First-principles data

| Crystal | Symmetry | Case | Theory | Remark | Result |
|---|---|---|---|---|---|
| Bi2Ba2S5 | C2/m | (100) facet, 11.8 Å thick layer | DFT-r2SCAN | - | IP 3.9 eV |
| Ga3Mg | Pm-3m | - | BEEF-vdW | doubtful: it includes the strain energy of another functional's geometry | formation energy from the elements -0.1 eV per atom |
| Ga3Sc4Ge | Pmm2 | neutral antisite Sc on the Ga sublattice (site 1 of 3), relative to the pure elements, supercell of 32 atoms | r²SCAN+SOC | doubtful: it includes the strain energy of another functional's geometry | energy of formation 2.5 eV |
| CoFeTi2Sb2 | I-42d | neutral Ti vacancy, relative to the pure elements, supercell of 24 atoms | DFT-PBEsol | doubtful | energy of formation 3.1 eV |
| Rh6WMg | P4/mmm | - | DFT-HSE06 | - | density of states N(E) averaged over approximately EF ± 0.4 eV 0.525 states/eV per atom |
| FeLaSi2 | Cmcm | (001) facet, 6.0 Å thick layer | DFT-r2SCAN | - | E_vac − EF 3.4 eV |
| Al3As2Sb | Pm | substitutional Sn impurity at the Al site (site 4 of 6), 1/12 substitution | DFT-r2SCAN | - | cell parameter a 7.205 angstrom; b-axis lattice constant 4.187 angstrom; lattice parameter c 10.19 angstrom; average distance from the dopant site to its 4 nearest neighbors 2.711 angstrom; atomic volume change ΔΩ/Ω0 2.668 % |
| Al3ZnBa | I4mm | - | rev-vdW-DF2 | - | density of states N(E) averaged over approximately EF ± 0.4 eV 0.333 states/eV per atom |
| Be3Zn2CdSe3Te3 | P31m | - | DFT-PBEsol | - | formation energy from the elements -0.5 eV per atom |
| InAl5As6 | P31m | - | DFT-PBEsol | - | polycrystalline longitudinal sound velocity 5.348 km s⁻¹; polycrystalline transverse sound velocity 2.959 km s⁻¹; ΘD (elastic) 342.1 K |
| delafossite CoPdO2 | R-3m | - | optB86b-vdW | - | density of states N(E) averaged over approximately EF ± 0.4 eV 0.296 states/eV per atom |
| Zn2Sr2As3 | C2/m | substitutional Al impurity at the Zn site (site 1 of 2), 1/12 substitution | r²SCAN+D4 | - | energy of substitution 0.2 eV |
| Cr2Ta | Fd-3m | substitutional Fe impurity at the Ta site, 1/8 substitution | rev-vdW-DF2 | - | density of states N(E) averaged over approximately EF ± 0.4 eV 1.029 states/eV per atom; degree of spin polarisation around EF -4.93 %; M_tot per cell 4.151 Bohr magnetons; maximum spin magnetic moment on a single atom 2.561 Bohr magnetons |
| FeHfScMg | P4mm | (110) facet, 6.5 Å thick layer | DFT-PBEsol | doubtful | density of states N(E) averaged over approximately EF ± 0.2 eV 0.873 states/eV per atom |
| Cd6ZnHgS6Te2 | P1 | - | DFT-PBEsol | - | atomic volume 26 Å³ per atom |
| PtTi2Si2 | P4/mbm | (100) facet, 9.3 Å thick layer | DFT-PBEsol | - | E_vac − EF 4.0 eV |
| Zn2IrMg | I4/mmm | substitutional Rh impurity at the Ir site, 1/9 substitution | DFT-HSE06 | - | energy of substitution -0.5 eV |
| SnNi6TeSe | I4mm | (100) facet, 3.7 Å thick layer | DFT-r2SCAN | - | avg. NN distance rNN 2.379 angstrom; film thickness t from the outermost nuclear positions 3.345 angstrom; shortest interatomic distance d_min 2.312 angstrom |
| TlKTe5 | Cm | substitutional Si impurity at the Tl site, 1/4 substitution | DFT-r2SCAN | - | cell parameter a 11.42 angstrom; b-axis lattice constant 9.007 angstrom; lattice parameter c 5.534 angstrom; average distance from the dopant site to its 9 nearest neighbors 3.629 angstrom; atomic volume change ΔΩ/Ω0 -0.983 % |
| VMg4O5 | I4/m | (001) facet, 8.5 Å thick layer | DFT-PBEsol | not the ground state | maximum spin magnetic moment on a single atom 2.261 Bohr magnetons |
| Al3In2P5 | C2 | (100) facet, 17.8 Å thick layer | TASK | - | IP 5.0 eV |
| CrNbTe5 | P21/m | (001) facet, 20.1 Å thick layer | DFT-r2SCAN | - | magnetic moment 0.4 Bohr magnetons per atom |
| Ti6Co7 | R-3m | (10-11) surface, 12.1 Å film | MEAM (force field) | - | specific surface energy 2.8 J m-2 |
| CuRh2W | - | (100) slab, t_film ≈ 8 Å, surface ∥ parent {110}_tet, Ag replacing the outermost Cu | DFT-HSE06 | - | theoretical energy band gap 0.0 eV |